According to r2SCANh, LaRhTe (P6$_{3}$/mmc, no. 194) has a net magnetic moment μ of 0.00 μB per atom.
At the r2SCAN level, Cu$_{2}$CdSiSeS$_{3}$ (Cm, no. 8) shows a net magnetic moment μ of 0.00 μB per atom.
According to r2SCAN, CoGa$_{2}$Al$_{6}$ (P$\bar{6}$2m, no. 189) has a net magnetic moment μ of 0.00 μB per atom.
According to r2SCAN0, antifluorite Mg2Ge (Fm-3m) has a net magnetic moment μ of 0.00 μB per atom.
At the r2SCAN level, CrRh$_{5}$ (Cmmm, no. 65) shows a net magnetic moment μ of 0.16 μB per atom.
According to HSE06, Cr$_{2}$Ta$_{2}$O$_{11}$ (R$\bar{3}$m, no. 166) has a net magnetic moment μ of 0.00 μB per atom.
According to r2SCAN, MgRuO4 (P2/c) has a net magnetic moment μ of 0.00 μB per atom.
According to HSE06, Cd2Ge2As3P (C2) has a net magnetic moment μ of 0.00 μB per atom.
According to r2SCAN, Th$_{2}$PtP$_{2}$ (P6$_{3}$/mmc, no. 194) has a net magnetic moment μ of 0.00 μB per atom.
At the r2SCAN level, Ti$_{3}$GeN (Cmcm, no. 63) shows a net magnetic moment μ of 0.00 μB per atom.
At the r2SCAN level, Zr$_{5}$Ge$_{4}$ (Pnma, no. 62) shows a net magnetic moment μ of 0.00 μB per atom.
According to r2SCAN, hexagonal lanthanum sesquioxide has a net magnetic moment μ of 0.00 μB per atom.
At the r2SCAN level, Ca$_{2}$Ir$_{2}$Si (C2/c, no. 15) shows a net magnetic moment μ of 0.00 μB per atom.
At the r2SCAN level, EuMnO3 (Pnma) (remark: the magnetic order is undecided) shows a net magnetic moment μ of 0.57 μB per atom.
According to r2SCAN, NiPt8 (I4/mmm) has a net magnetic moment μ of 0.32 μB per atom.
According to r2SCAN, FeCo$_{3}$Ni$_{3}$ (P6$_{3}$/m, no. 176) has a net magnetic moment μ of 1.45 μB per atom.